DFT results

| formula | space group | system | theory | result |
|---|---|---|---|---|
| Li₂SiSeO₆ | R3, rhombohedral | on the lattice of Li2SiTeO6 | HSE06 | K0 66 GPa |
| Ca₂In | Cmc2₁, orthorhombic | - | r2SCAN | density 3.259 g/cm^3; ⟨dNN⟩ 3.275 Å; unit cell dimension a 3.973 Å; cell length b 11.14 Å; c lattice constant 8.976 Å; minimum pair distance r_min around In sites 3.268 Å |